Ir3 Si1 Tb2 (space group P6_3/mmc)
functional: DFT (r2SCAN)
elastic shear modulus: 84 GPa
Young's modulus E: 219 GPa

La3 Na3 Se8 Tl1 Y1 (space group R-3m)
functional: DFT (r2SCAN)
elastic shear modulus: 22 GPa
Young's modulus E: 55 GPa

B4 Co4 Lu1 (space group P4_2/nmc)
functional: DFT (r2SCAN)
elastic shear modulus: 116 GPa
Young's modulus E: 301 GPa

Sc3ZnN (space group Pm-3m)
functional: DFT (r2SCAN)
elastic shear modulus: 92 GPa
Young's modulus E: 217 GPa

As1 La2 Pt2 Si1 (space group Imm2)
functional: DFT (r2SCAN)
elastic shear modulus: 37 GPa
Young's modulus E: 101 GPa

B2 Ta1 V1 (space group Cmcm)
functional: DFT (PBEsol)
elastic shear modulus: 231 GPa
Young's modulus E: 551 GPa

ordered CaTe0.5Se0.5 (space group Pmmn)
functional: r2SCAN+rVV10
elastic shear modulus: 32 GPa
Young's modulus E: 77 GPa

413 MAX phase AlTi4N3
functional: DFT (r2SCAN)
elastic shear modulus: 164 GPa
Young's modulus E: 391 GPa
experiment: shear modulus 127 GPa (polycrystal, under 1 vol% TiN), Young's modulus 310 GPa (polycrystal, less than 1 vol% TiN)

Cs11 O13 Sb3 (space group P-1)
functional: DFT (r2SCAN)
elastic shear modulus: 9 GPa
Young's modulus E: 25 GPa

ScNb2C3 (space group P-3m1)
functional: DFT (r2SCAN)
elastic shear modulus: 194 GPa
Young's modulus E: 466 GPa

Nb6O (space group Fddd)
functional: DFT (r2SCAN)
elastic shear modulus: 64 GPa
Young's modulus E: 174 GPa

Co7 Cs16 Li16 O32 S1 (space group P1)
functional: r2SCAN+U
elastic shear modulus: 18 GPa
Young's modulus E: 46 GPa